| crystal | case | functional | remark | mean bond length ⟨r⟩ of the stretching bonds [Å] |
|---|---|---|---|---|
| (101)-oriented alpha-cristobalite SiO$_{2}$ with 4.9 Q3 Si-OH surface sites per nm² | band of the Si-O stretch of OH bonded to Si (mixed with the motion of the slab's own bonds; bend of OH bonded to Si; the higher in wavenumber of 2 such; 6 modes per cell) at the reacting site after the step Hf-O-H* + HfCl4 → Hf-O-HfCl3* + HCl (earlier: HfCl4 binds at O-H and loses Cl as HCl, then H2O replaces the grafted group's Cl with OH, releasing HCl (three times)), 1.6 nm² supercell | DFT-PBEsol | the product may have lower forms | 1.627 |